Simulation summary

Compound  Symmetry  Case  Functional  Surface energy [J m⁻²]
PdAu4  C2/m  (001) surface, ending in Au over Au and Pd  r2SCAN  1.26
Ga3Ca5  I4/mcm  (110) face, terminated by a half layer of Ca2Ga2 over 2 Ca  r2SCAN  0.87
SrAsF7  P-1  (1-10) face, terminated by F over F and F  r2SCAN  0.23
Fe2NdSi2  I4/mmm  (001) face, terminated by a half layer of Nd over Si  r2SCAN  1.86